{"formula": "Ru", "sg": "P63/mmc", "case": "free-standing 0.68 nm thick (11-20) film, 5 atomic layers, with 5 H atoms/nm² adsorbed in an ordered layer on the top face", "xc": "DFT-r2SCAN", "remark": "magnetic here, unlike the bulk, perhaps spuriously", "H height above the topmost atom of the film [Å]": 1.21, "shortest H–Ru adsorbate–substrate distance [Å]": 1.79}